Computed values

wurtzite gallium(III) nitride (space group P6_3mc, hexagonal), pair made of a S substitutional on N and a Ga-site vacancy (SN–VGa), lowest-energy structure taken separately for each charge
functional: r2SCAN
remark: the spin is unsure; not checked against measurements
Ω_rel for q = +1 with EF at the valence-band maximum: 9.9 Å³
relaxation volume in charge state +1 with the Fermi level at the conduction band minimum: 15.6 Å³
linear strain dependence of the formation energy under in-plane biaxial tension on (001), defect charge +1, Fermi level pinned at the valence band edge: -281 meV/%
strain sensitivity of the charged-state formation energy at the VBM, q = +1, uniaxial tensile stress along [100], signed per unit tensile strain: -95 meV/%

zirconium disilicide (space group Cmcm, orthorhombic), S interstitial (S_i), ground-state configuration, S substitutes on the Si sublattice and kicks the Si atom out, 3 Si + 4 Zr nearest neighbours, Si atoms displaced from ideal positions
functional: r2SCAN
remark: rough, from a coarse k-mesh
Ω_rel: 17.4 Å³

platinum dialuminide (space group Fm-3m, cubic), P_i migration, at rest: P in a Pt site, Pt expelled, highest 3D-diffusion saddle, P neighbours 4 Al, 3 Pt, host Al off lattice sites
functional: r2SCAN
remark: rough, from a coarse k-mesh
Ω_rel: 15.2 Å³

zinc-blende gallium(III) arsenide (space group F-43m, cubic), Bi substitutional on Ga (BiGa), lowest-energy structure taken separately for each charge
functional: HSE06
Ω_rel for q = +1 with EF at the valence-band maximum: 21.7 Å³
relaxation volume in charge state +1 with the Fermi level at the conduction band minimum: 40.4 Å³
linear strain dependence of the formation energy under in-plane biaxial tension on (001), defect charge +1, Fermi level pinned at the valence band edge: -112 meV/%
strain sensitivity of the charged-state formation energy at the VBM, q = +1, uniaxial tensile stress along [110], signed per unit tensile strain: -55 meV/%

diamond (carbon), pair made of substitutional O and substitutional Sn (OC–SnC), lowest-energy structure taken separately for each charge
functional: DD-r2SCAN
Ω_rel for q = -1 with EF at the valence-band maximum: 19.4 Å³
relaxation volume in charge state -1 with the Fermi level at the conduction band minimum: 18.5 Å³
biaxial strain coefficient of the defect formation energy ((001) plane, tensile positive), lowest value over all orientations, charge state -1, Fermi energy at the valence-band edge: -1095 meV/%
maximum dE_f/dε over defect orientations for biaxial tensile strain in the (001) plane, q = -1, EF at the VBM: -872 meV/%
dE_f/dε for uniaxial stress ∥ [110] (ε > 0 in tension, q = -1, EF = E_VBM, min. over orientations): -722 meV/%
max. dE_f/dε over orientations (uniaxial stress ∥ [110], tensile ε > 0, q = -1, EF = E_VBM): -192 meV/%

zinc-blende gallium antimonide (space group F-43m, cubic), Cr substitutional on Ga (CrGa), lowest-energy structure taken separately for each charge
functional: r2SCAN
remark: not checked against measurements
Ω_rel for q = -1 with EF at the valence-band maximum: 2.5 Å³
relaxation volume in charge state -1 with the Fermi level at the conduction band minimum: -20.1 Å³
biaxial strain coefficient of the defect formation energy ((001) plane, tensile positive), lowest value over all orientations, charge state -1, Fermi energy at the valence-band edge: -68 meV/%
maximum dE_f/dε over defect orientations for biaxial tensile strain in the (001) plane, q = -1, EF at the VBM: 19 meV/%
dE_f/dε for uniaxial stress ∥ [110] (ε > 0 in tension, q = -1, EF = E_VBM, min. over orientations): -33 meV/%
max. dE_f/dε over orientations (uniaxial stress ∥ [110], tensile ε > 0, q = -1, EF = E_VBM): 9 meV/%

4H-silicon carbide, pair made of a Be substitutional on Si and a H interstitial (Be_Si–H_i), lowest-energy structure taken separately for each charge
functional: r2SCAN
remark: not checked against measurements
Ω_rel for q = -1 with EF at the valence-band maximum: 2.8 Å³
relaxation volume in charge state -1 with the Fermi level at the conduction band minimum: 2.4 Å³
linear strain dependence of the formation energy under in-plane biaxial tension on (001), defect charge -1, Fermi level pinned at the valence band edge: 38 meV/%
strain sensitivity of the charged-state formation energy at the VBM, q = -1, uniaxial tensile stress along [100], signed per unit tensile strain: 15 meV/%

bcc niobium metal, substitutional Re (ReNb)
functional: RPBE
remark: the same calculation in PBEsol missed its lab check
Ω_rel: -4.5 Å³
formation energy sensitivity to equibiaxial tensile strain in the (110) plane, ∂E_form/∂ε: 24 meV/%
dE_f/dε (uniaxial stress ∥ [100], tensile ε > 0): 14 meV/%

Al3Li (space group Pm-3m, cubic), pair made of an O interstitial and an Al-site vacancy (O_i–V_Al)
functional: r2SCAN
defect relaxation volume (216-site supercell): -0.6 Å³
nearest defect atom–Al distance: 1.90 angstrom
offset of the O atom from the centre of the vacant lattice site: 2.18 angstrom
Bader charge on the O point-defect atom: -1.92 e

cubic boron arsenide (space group F-43m, cubic), Bi substitutional on B (BiB), lowest-energy structure taken separately for each charge
functional: HSE06
remark: not checked against measurements
Ω_rel for q = +1 with EF at the valence-band maximum: 28.5 Å³
relaxation volume in charge state +1 with the Fermi level at the conduction band minimum: 27.4 Å³
linear strain dependence of the formation energy under in-plane biaxial tension on (001), defect charge +1, Fermi level pinned at the valence band edge: -395 meV/%
strain sensitivity of the charged-state formation energy at the VBM, q = +1, uniaxial tensile stress along [110], signed per unit tensile strain: -194 meV/%

CuAu-I ordered In0.5Ga0.5As (space group P-4m2, tetragonal), pair made of a Si substitutional on In and a Zn substitutional on Ga (SiIn–ZnGa), ordered phase of the alloy, minimum-energy defect configuration at each q
functional: HSE06
remark: not checked against measurements
V_rel (q = 0): -15.7 Å³
formation energy sensitivity to equibiaxial tensile strain in the (001) plane for the defect with charge 0, ∂E_form/∂ε: 44 meV/%
dE_f/dε for uniaxial stress along tetragonal [100], tension positive, charge state 0: 22 meV/%

sinoite (disilicon dinitride oxide), pair made of an Al substitutional on Si and a F substitutional on O (AlSi–FO), lowest-energy structure taken separately for each charge
functional: DD-r2SCAN
remark: the pair may not be bound; not checked against measurements
Ω_rel for q = -2 with EF at the valence-band maximum: 7.8 Å³
relaxation volume in charge state -2 with the Fermi level at the conduction band minimum: -12.4 Å³
linear strain dependence of the formation energy under in-plane biaxial tension on (001), defect charge -2, Fermi level pinned at the valence band edge: -84 meV/%
strain sensitivity of the charged-state formation energy at the VBM, q = -2, uniaxial tensile stress along [100], signed per unit tensile strain: -33 meV/%

zirconium mononitride (space group Fm-3m, cubic), S_i migration, at the highest saddle point of the 3D migration path, S with 4 N and 4 Zr neighbors and host N off-site, while at the energy minimum S displaces one N and sits on its site
functional: r2SCAN
remark: rough, from a coarse k-mesh
Ω_rel: 27.7 Å³

beta-Si3N4 (space group P63/m), interstitial Fe, in its lowest form at each charge
functional: r2SCAN
remark: not checked against measurements
Ω_rel for q = +2 with EF at the valence-band maximum: 2.2 Å³
relaxation volume in charge state +2 with the Fermi level at the conduction band minimum: 6.8 Å³

hafnium orthosilicate (space group I4_1/amd, tetragonal), pair made of Si on the Hf site and a Ti substitutional on Hf (SiHf–TiHf), lowest-energy structure taken separately for each charge
functional: HSE06
remark: not checked against measurements
Ω_rel for q = +1 with EF at the valence-band maximum: -16.1 Å³
relaxation volume in charge state +1 with the Fermi level at the conduction band minimum: -12.1 Å³

trinickel silicide (space group Pm-3m, cubic), I interstitial (I_i), another low site, I takes a site of Si and pushes that atom out, I next to 12 Ni, host Si/Ni displaced off the lattice sites, 0.02 Å from the nearest ideal Si site
functional: r2SCAN
remark: rough, from a coarse k-mesh
Ω_rel: 32.1 Å³

monoclinic hafnium dioxide, pair made of a Sc substitutional on Hf and a W substitutional on Hf (ScHf–WHf), lowest-energy structure taken separately for each charge
functional: r2SCAN
remark: not checked against measurements
Ω_rel for q = +1 with EF at the valence-band maximum: -5.9 Å³
relaxation volume in charge state +1 with the Fermi level at the conduction band minimum: -5.1 Å³
linear strain dependence of the formation energy under in-plane biaxial tension on (001), defect charge +1, Fermi level pinned at the valence band edge: 115 meV/%
strain sensitivity of the charged-state formation energy at the VBM, q = +1, uniaxial tensile stress along [100], signed per unit tensile strain: 64 meV/%

diamond cubic silicon (space group Fd-3m, cubic), pair made of substitutional Bi and a F interstitial (Bi_Si–F_i), lowest-energy structure taken separately for each charge
functional: r2SCAN
V_rel (q = 0): 23.5 Å³
formation energy sensitivity to equibiaxial tensile strain in the (001) plane for the defect with charge 0, ∂E_form/∂ε: -180 meV/%
rate of change of the formation energy with uniaxial-stress tensile strain along [110], q = 0, lowest value over orientations: -85 meV/%
rate of change of the formation energy with uniaxial-stress tensile strain along [110], q = 0, highest value over orientations: -83 meV/%

α-Al2O3 (space group R-3c), Te on O's site, in its lowest form at each charge
functional: r2SCAN
remark: not checked against measurements
V_rel (q = 0): 28.7 Å³
formation energy sensitivity to equibiaxial tensile strain in the (001) plane for the defect with charge 0, ∂E_form/∂ε: -731 meV/%
rate of change of the formation energy with uniaxial-stress tensile strain along [100], q = 0, lowest value over orientations: -280 meV/%
rate of change of the formation energy with uniaxial-stress tensile strain along [100], q = 0, highest value over orientations: -247 meV/%

monoclinic ZrO2 (space group P21/c), C on O's site next to Ge on Zr's site, in its lowest form at each charge
functional: DD-r2SCAN
remark: not checked against measurements
Ω_rel for q = +2 with EF at the valence-band maximum: 6.1 Å³
relaxation volume in charge state +2 with the Fermi level at the conduction band minimum: 6.7 Å³
linear strain dependence of the formation energy under in-plane biaxial tension on (001), defect charge +2, Fermi level pinned at the valence band edge: 49 meV/%
strain sensitivity of the charged-state formation energy at the VBM, q = +2, uniaxial tensile stress along [100], signed per unit tensile strain: 85 meV/%

rhombohedral perovskite lanthanum aluminum oxide, pair made of a Sr substitutional on La and a Sr substitutional on La (SrLa–SrLa), lowest-energy structure taken separately for each charge
functional: HSE06
remark: rough, as the host's stress is far from linear; depends on the cell's size; not checked against measurements
V_rel (q = 0): 5.7 Å³
formation energy sensitivity to equibiaxial tensile strain in the (001) plane for the defect with charge 0, ∂E_form/∂ε: 12 meV/%
rate of change of the formation energy with uniaxial-stress tensile strain along [100], q = 0, lowest value over orientations: -45 meV/%
rate of change of the formation energy with uniaxial-stress tensile strain along [100], q = 0, highest value over orientations: 33 meV/%

HfZrO4 (space group Pc), La on Hf's site next to N on O's site, an ordered alloy, in its lowest form at each charge
functional: HSE06
remark: not checked against measurements
V_rel (q = 0): 14.4 Å³
formation energy sensitivity to equibiaxial tensile strain in the (001) plane for the defect with charge 0, ∂E_form/∂ε: -184 meV/%
∂E_form/∂ε for [100] uniaxial loading with free lateral relaxation, tensile strain positive, charge 0: -91 meV/%

cubic scandium(III) oxide, pair made of a Sn substitutional on Sc and a Sc-site vacancy (SnSc–VSc), lowest-energy state along the hop path
functional: HSE06
remark: a rival form or path lies close; not checked against measurements
Ω_rel for q = -2 with EF at the valence-band maximum: 8.3 Å³
relaxation volume in charge state -2 with the Fermi level at the conduction band minimum: 5.7 Å³

cubic cadmium telluride, Cd-site vacancy (VCd), lowest-energy structure taken separately for each charge
functional: r2SCAN
remark: not checked against measurements
V_rel (q = 0): -8.9 Å³
lower bound over defect orientations of the formation energy change per unit tensile biaxial strain in the (001) plane, defect charge 0: -12 meV/%
biaxial strain coefficient of the defect formation energy ((001) plane, tensile positive), highest value over all orientations, charge state 0: 68 meV/%
rate of change of the formation energy with uniaxial-stress tensile strain along [110], q = 0, lowest value over orientations: -6 meV/%
rate of change of the formation energy with uniaxial-stress tensile strain along [110], q = 0, highest value over orientations: 53 meV/%

Ta2AlC (space group P6_3/mmc, hexagonal), N interstitial (N_i), energetically preferred site, N with 3 Al and 2 Ta neighbors
functional: r2SCAN
remark: rough, from a coarse k-mesh
Ω_rel: 2.2 Å³

monoclinic gallia, pair made of a Ca substitutional on Ga and a Ge substitutional on Ga (CaGa–GeGa), lowest-energy structure taken separately for each charge
functional: DD-r2SCAN
remark: not checked against measurements
V_rel (q = 0): 11.2 Å³
formation energy sensitivity to equibiaxial tensile strain in the (001) plane for the defect with charge 0, ∂E_form/∂ε: -224 meV/%
∂E_form/∂ε for [100] uniaxial loading with free lateral relaxation, tensile strain positive, charge 0: -50 meV/%

bixbyite In2O3 (space group Ia-3), Ga on In's site next to interstitial O, in its lowest form at each charge
functional: r2SCAN
remark: not checked against measurements
Ω_rel for q = +2 with EF at the valence-band maximum: 6.5 Å³
relaxation volume in charge state +2 with the Fermi level at the conduction band minimum: 17.3 Å³
biaxial strain coefficient of the defect formation energy ((001) plane, tensile positive), lowest value over all orientations, charge state +2, Fermi energy at the valence-band edge: -138 meV/%
maximum dE_f/dε over defect orientations for biaxial tensile strain in the (001) plane, q = +2, EF at the VBM: 63 meV/%
dE_f/dε for uniaxial stress ∥ [110] (ε > 0 in tension, q = +2, EF = E_VBM, min. over orientations): -69 meV/%
max. dE_f/dε over orientations (uniaxial stress ∥ [110], tensile ε > 0, q = +2, EF = E_VBM): 39 meV/%

wurtzite beryllia (space group P6_3mc, hexagonal), He interstitial (He_i), lowest-energy state along the hop path
functional: HSE06
remark: not checked against measurements
V_rel (q = 0): 4.3 Å³

zinc-blende Si0.5Ge0.5 (space group F-43m, cubic), Tc substitutional on Si (TcSi), ordered phase of the alloy, minimum-energy defect configuration at each q
functional: HSE06
remark: not checked against measurements
Ω_rel for q = -1 with EF at the valence-band maximum: 1.9 Å³
relaxation volume in charge state -1 with the Fermi level at the conduction band minimum: 4.7 Å³
linear strain dependence of the formation energy under in-plane biaxial tension on (001), defect charge -1, Fermi level pinned at the valence band edge: -13 meV/%
strain sensitivity of the charged-state formation energy at the VBM, q = -1, uniaxial tensile stress along [110], signed per unit tensile strain: -6 meV/%

cubic boron nitride, pair made of a Be substitutional on B and a S substitutional on N (BeB–SN), lowest-energy structure taken separately for each charge
functional: r2SCAN
remark: not checked against measurements
V_rel (q = 0): 11.4 Å³
formation energy sensitivity to equibiaxial tensile strain in the (001) plane for the defect with charge 0, ∂E_form/∂ε: -438 meV/%
rate of change of the formation energy with uniaxial-stress tensile strain along [110], q = 0, lowest value over orientations: -235 meV/%
rate of change of the formation energy with uniaxial-stress tensile strain along [110], q = 0, highest value over orientations: -205 meV/%

cubic gallium(III) phosphide, pair made of an O substitutional on P and a Zn substitutional on Ga (OP–ZnGa), lowest-energy structure taken separately for each charge
functional: DD-r2SCAN
remark: not checked against measurements
V_rel (q = 0): -12.5 Å³
formation energy sensitivity to equibiaxial tensile strain in the (001) plane for the defect with charge 0, ∂E_form/∂ε: 81 meV/%
rate of change of the formation energy with uniaxial-stress tensile strain along [110], q = 0, lowest value over orientations: 14 meV/%
rate of change of the formation energy with uniaxial-stress tensile strain along [110], q = 0, highest value over orientations: 66 meV/%

cubic indium(III) phosphide (space group F-43m, cubic), pair made of a Si substitutional on In and a P-site vacancy (SiIn–VP), lowest-energy structure taken separately for each charge
functional: r2SCAN
remark: the pair may not be bound
Ω_rel for q = +2 with EF at the valence-band maximum: -3.6 Å³
relaxation volume in charge state +2 with the Fermi level at the conduction band minimum: 23.8 Å³
linear strain dependence of the formation energy under in-plane biaxial tension on (001), defect charge +2, Fermi level pinned at the valence band edge: 14 meV/%
dE_f/dε for uniaxial stress ∥ [110] (ε > 0 in tension, q = +2, EF = E_VBM, min. over orientations): -7 meV/%
max. dE_f/dε over orientations (uniaxial stress ∥ [110], tensile ε > 0, q = +2, EF = E_VBM): 21 meV/%